Simulation summary

compound	space group	case	theory	remark	result
β-Si3N4	-	carbon replacing silicon, lowest-energy configuration for each charge state	r2SCAN	one charge would lose its carrier to a band; not checked against measurements	trap level E_t − E_v (1+/0) 0.00 eV; d(E_T − E_V)/dp, +1/0 level -39 meV/GPa; shift per unit pressure of the (+1/0) trap depth measured from the conduction band edge, E_C − E_T 53 meV/GPa
4H-SiC	P6_3mc, no. 186	niobium replacing silicon, at the k site of Si, total magnetic moment 1 μ_B for q = 0 and 2 μ_B for q = -1	r2SCAN	this method missed its lab check	acceptor ionization energy (0/1-) 2.42 eV; trap depth E_c − E_t (0/1-) 0.19 eV
periclase (MgO)	-	copper replacing magnesium, lowest-energy configuration for each charge state	r2SCAN	not checked against measurements	trap level E_t − E_v (1+/0) 1.18 eV; d(E_T − E_V)/dp, +1/0 level 8 meV/GPa; shift per unit pressure of the (+1/0) trap depth measured from the conduction band edge, E_C − E_T 53 meV/GPa
substitutional Hf on the S site in freestanding 2H-MoS2 monolayer	-	-	r2SCAN+rVV10	such values missed their lab check	trap level E_t − E_v (1+/0) 0.20 eV; donor ionization energy (1+/0) 1.57 eV; absolute (+1/0) transition level (vacuum level = 0) -5.96 eV
ZrO2	P4_2/nmc, no. 137	tin replacing zirconium	HSE06	the host's gap may be too narrow	trap level E_t − E_v (0/2-) 4.43 eV; trap depth E_c − E_t (0/2-) 1.31 eV
cassiterite (SnO2)	-	sodium replacing tin	r2SCAN with HSE06 band edges	the host's gap may be too narrow; the carriers probably lie mostly on the host's atoms	acceptor ionization energy (0/1-) 1.01 eV; trap depth E_c − E_t (0/1-) 1.84 eV
baddeleyite-type HfO2	-	boron in an interstitial position, total magnetic moment 1 μB for q = -2 and 0 μB for q = -3, metastable configuration at q = -3	HSE06	one charge is never the lowest (negative U)	trap level E_t − E_v (2-/3-) 4.81 eV; trap depth E_c − E_t (2-/3-) 0.91 eV
2H-MoTe2	P6_3/mmc, no. 194	indium replacing molybdenum	HSE06	not converged with the cell's size; not checked against measurements	trap level E_t − E_v (1+/0) 0.18 eV; donor ionization energy (1+/0) 1.03 eV
YAl3N4	Cm, no. 8	phosphorus replacing yttrium, chemically ordered alloy	DD-RSH-CAM	-	trap level E_t − E_v (2+/0) 4.02 eV; trap depth E_c − E_t (2+/0) 0.25 eV
hexagonal La2O3	-	native oxygen interstitial adjacent to a native oxygen interstitial, lowest-energy configuration for each charge state	r2SCAN	not checked against measurements	trap level E_t − E_v (2-/4-) 1.25 eV; d(E_T − E_V)/dp, -2/-4 level 24 meV/GPa; shift per unit pressure of the (-2/-4) trap depth measured from the conduction band edge, E_C − E_T -22 meV/GPa
one N atom replacing one O atom in amorphous In-Ga-Zn oxide (In:Ga:Zn atomic ratio 1:2:1)	-	on O site, pre-defect bond distances to Ga/Zn/In = 1.84/1.92/2.10 Å	HSE06	a learned potential made the glass; not checked against measurements, and a related check on crystals missed; one site in one model; includes a lasting rearrangement of the glass	trap level E_t − E_v (1+/1-) 1.72 eV
alpha-quartz SiO2	P3_221, no. 154	arsenic replacing oxygen	DD-RSH-CAM	a charge may not be stable; the host's gap may be too wide; this method missed its lab check	trap level E_t − E_v (2+/1+) 4.26 eV; trap depth E_c − E_t (2+/1+) 6.66 eV; trap level E_t − E_v (1+/0) 4.49 eV; donor ionization energy (1+/0) 6.43 eV
HfZrO4	Pc, no. 7	missing zirconium atom, total magnetic moment 0 μB for q = -2 and 1 μB for q = -3, metastable configuration at q = -3	r2SCAN	one charge is never the lowest (negative U); this method missed its lab check	trap level E_t − E_v (2-/3-) 1.20 eV; trap depth E_c − E_t (2-/3-) 3.27 eV
rutile MgF2	-	iron replacing magnesium	r2SCAN with HSE06 band edges	less sure for a partly filled d or f shell; the host's gap may be too narrow; this method missed its lab check	trap level E_t − E_v (1+/0) 4.43 eV; donor ionization energy (1+/0) 5.04 eV; acceptor ionization energy (0/1-) 8.90 eV; trap depth E_c − E_t (0/1-) 0.57 eV
H_S in free-standing monolayer 1T-PtS2	-	-	rev-vdW-DF2	such values missed their lab check	trap level E_t − E_v (1+/0) 0.55 eV; donor ionization energy (1+/0) 1.21 eV; absolute (+1/0) transition level (vacuum level = 0) -6.02 eV; acceptor ionization energy (0/1-) 1.57 eV; trap depth E_c − E_t (0/1-) 0.19 eV; absolute (0/-1) transition level (vacuum level = 0) -4.99 eV
rhombohedral BaTiO3	R3m	C on O's site	DD-RSH-CAM	-	trap level E_t − E_v (1+/0) 3.46 eV; donor ionization energy (1+/0) 1.85 eV; trap level E_t − E_v (0/2-) 3.51 eV; trap depth E_c − E_t (0/2-) 1.79 eV
GeSi3	P-4m2	Gd on Ge's site, an ordered alloy	r2SCAN with HSE06 band edges	this method missed its lab check; 4f levels left out	trap level E_t − E_v (1+/1-) 0.37 eV; trap depth E_c − E_t (1+/1-) 0.55 eV
zinc-blende GeSi	F-43m	Co on Ge's site	r2SCAN with HSE06 band edges	less sure for a partly filled d or f shell; a charge may not be stable; this method missed its lab check	trap level E_t − E_v (1+/0) 0.07 eV; donor ionization energy (1+/0) 1.03 eV; trap level E_t − E_v (1-/2-) 0.94 eV; trap depth E_c − E_t (1-/2-) 0.15 eV
wurtzite GaN	P6_3mc, no. 186	missing nitrogen atom adjacent to indium replacing gallium, net magnetization 1 μB (q = +2), 0 μB (q = +1)	DD-r2SCAN	-	trap level E_t − E_v (2+/1+) 0.34 eV; trap depth E_c − E_t (2+/1+) 3.35 eV
Al7BN8	Cm, no. 8	molybdenum replacing boron, chemically ordered alloy	HSE06	less sure for a partly filled d or f shell; the host's gap may be too narrow	trap level E_t − E_v (3+/2+) 0.79 eV; trap depth E_c − E_t (3+/2+) 4.26 eV; trap level E_t − E_v (2+/1+) 1.35 eV; trap depth E_c − E_t (2+/1+) 3.71 eV; trap level E_t − E_v (1+/0) 3.25 eV; donor ionization energy (1+/0) 1.80 eV
zinc-blende AlP	-	tungsten replacing aluminum	r2SCAN with HSE06 band edges	spin-orbit coupling matters here, and is left out; less sure for a partly filled d or f shell; a charge may not be stable	trap level E_t − E_v (2+/1+) 0.17 eV; trap depth E_c − E_t (2+/1+) 2.12 eV; acceptor ionization energy (0/1-) 2.21 eV; trap depth E_c − E_t (0/1-) 0.07 eV
Se site substituted by OH in free-standing 2D 1T-SnSe2	-	-	HSE06	a shallow level, mostly set by the cell's size; depends on the cell's size; such values missed their lab check	trap level E_t − E_v (1+/0) 1.16 eV; donor ionization energy (1+/0) 0.37 eV; absolute (+1/0) transition level (vacuum level = 0) -5.42 eV
ZnInGaO4	R3m, no. 160	fluorine in an interstitial position	r2SCAN with HSE06 band edges + a polaron self-interaction correction	a lower state may be missing; the host's gap may be too narrow	acceptor ionization energy (0/1-) 1.04 eV; trap depth E_c − E_t (0/1-) 1.99 eV
c-BN	-	sodium in an interstitial position	HSE06	the carriers may be the host's own; a lower state may be missing; the host's gap may be too narrow; this method missed its lab check	trap level E_t − E_v (1+/0) 4.76 eV; donor ionization energy (1+/0) 1.03 eV
Ag_Sn defect in a free-standing SnO monolayer	-	-	dielectric-dependent range-separated hybrid r2SCAN	the defect holds the carrier little better than the perfect sheet does; such values missed their lab check	trap level E_t − E_v (1+/0) 0.93 eV; donor ionization energy (1+/0) 4.69 eV; absolute (+1/0) transition level (vacuum level = 0) -6.12 eV; trap level E_t − E_v (1-/2-) 4.99 eV; trap depth E_c − E_t (1-/2-) 0.63 eV; absolute (-1/-2) transition level (vacuum level = 0) -2.06 eV
bixbyite In2O3	Ia-3	Re on In's site, in its lowest form at each charge	DD-r2SCAN	its two charges lie on unlike sites or axes; not checked against measurements	trap level E_t − E_v (2+/1+) 2.31 eV; d(E_T − E_V)/dp, +2/+1 level -5 meV/GPa; shift per unit pressure of the (+2/+1) trap depth measured from the conduction band edge, E_C − E_T 41 meV/GPa
2H-WSe2	-	tantalum replacing tungsten	HSE06	spin-orbit coupling matters here, and is left out; may be too deep; less sure for a partly filled d or f shell; this method missed its lab check	acceptor ionization energy (0/1-) 0.17 eV; trap depth E_c − E_t (0/1-) 1.35 eV
anatase TiO2	-	rhenium replacing titanium	G0W0@r2SCAN + r2SCAN relaxation energies	spin-orbit coupling matters here, and is left out; less sure for a partly filled d or f shell; the host's gap is unsure; not converged with the cell's size; not checked against measurements	trap level E_t − E_v (3+/2+) 2.12 eV
wurtzite AlN	P63mc	Si on N's site, net spin 0 μB at charge +5 and 1 μB at charge +4, in a metastable form at charge +4	HSE06	the same atoms are lower as another defect; it has rearranged away from the named sites; one charge is never the lowest (negative U); an unsure charge correction	trap level E_t − E_v (5+/4+) 2.06 eV; trap depth E_c − E_t (5+/4+) 3.54 eV
c-Si	-	sodium in an interstitial position adjacent to substitutional platinum, net magnetization 1 μB (q = +2), 0 μB (q = +1)	HISS	the spin is unsure; the pair isn't bound at some charges; this method missed its lab check	trap level E_t − E_v (2+/1+) 0.10 eV; trap depth E_c − E_t (2+/1+) 1.32 eV
O on Cl's site in free-standing monolayer BiOCl	-	-	rev-vdW-DF2	the same atoms are lower as another defect; such values missed their lab check	trap level E_t − E_v (1+/0) 0.44 eV; donor ionization energy (1+/0) 2.31 eV; absolute (+1/0) transition level (vacuum level = 0) -7.22 eV
C adsorbed on free-standing monolayer 1T-SnS2	-	-	r2SCAN+rVV10+SOC	depends on the cell's size; the same atoms are lower as another defect; such values missed their lab check	trap level E_t − E_v (1-/2-) 2.72 eV; trap depth E_c − E_t (1-/2-) -0.76 eV; absolute (-1/-2) transition level (vacuum level = 0) -4.39 eV